Task: estimate the PET-OMat-S (machine-learned potential) result for HfZrTi2Pd4Cu4Ga4 [I-42m].
Answer: lowest zone-center optical phonon frequency (negative if imaginary) 16.30 cm⁻¹

Task: estimate the PBEsol result for Ga2AsTe [P63/mmc] (remark: doubtful).
Answer: electronic density of states near the Fermi level (within about 0.2 eV) 0.390 states/eV per atom

Task: estimate the MACE-MPA-0 (machine-learned potential) result for CuAuAl2Se4 [I-4] (at 1 GPa).
Answer: cell volume per atom 23.2 Å³ per atom

Q: What does r²SCAN give for BaSr2CaHf2Ti2O12 [R3m] (remark: doubtful: the result may have an error that comes from the set-up or the analysis)?
A: The me* is 0.98 m0.

Q: What does optPBE-vdW give for Zr6CoSe2 [P-62m]?
A: The cell volume per atom is 19.6 Å³ per atom.

Task: estimate the MACE-MPA-0 (machine-learned potential) result for Mg2PdAl [P4/mmm] (uniaxial [100] strain of -2.4%).
Answer: energy difference ΔE with respect to the unstrained lattice 1.315 meV per atom and uniaxial stress (tension positive) -0.956 GPa

Task: estimate the LDA result for Zr2NbReS8 [Imm2].
Answer: theoretical E_gap 0.00 eV

Q: What does HSE06+D3 give for HfTiS3Se [Cm] (+5.4% shear strain between [001] and [010])?
A: The average nearest-neighbour interatomic distance is 2.447 Å, the distance from titanium to the closest atom in its first coordination shell is 2.415 Å and the maximum first-shell Ti–neighbour separation r_max is 2.628 Å.